When a vacancy of N in wurtzite GaN (space group P63mc) (charge +2, spin 1/2, about C3v symmetry, nucleus: Ga with 3 N at 1.88 Å, 3.58 Å from the atom with the most spin) is calculated with HSE06 (remark: this charge is never the stable one; rough, as it's sensitive to the k-mesh; the isotropic part lacks core polarization), the isotropic ⁶⁹Ga hyperfine coupling a is -13.6 MHz and the axial ⁶⁹Ga hyperfine coupling b (A∥ = a + 2b) is 18.1 MHz.
When a missing Zn atom complexed with Al replacing Zn in monoclinic InGaZnO₄ (space group No. 10) (Ga and Zn ordered in rows, charge 0, spin 1/2, about C1 symmetry, nucleus: Ga with 4 O at 1.87 to 1.88 Å, 2.36 Å from the atom with the most spin) is calculated with r2SCAN on HSE06 geometries (remark: this charge is never the stable one; the isotropic part lacks core polarization; in a test radical the isotropic part was over 25% off the all-electron value), the isotropic ⁶⁹Ga hyperfine coupling a is -67.8 MHz and the axial ⁶⁹Ga hyperfine coupling b (A∥ = a + 2b) is 1.09 MHz.
When the O self-interstitial complexed with Al replacing Ga in monoclinic Ga₂O₃ (charge +1, spin 1/2, on the Ga site with 6 O at a mean 2.00 Å, about C1 symmetry, nucleus: Ga with 4 O at 1.79 to 2.06 Å, 2.41 Å from the atom with the most spin) is calculated with PBEsol on HSE06 geometries (remark: the isotropic part lacks core polarization), the isotropic ⁶⁹Ga hyperfine coupling a is -5.76 MHz and the axial ⁶⁹Ga hyperfine coupling b (A∥ = a + 2b) is 1.33 MHz.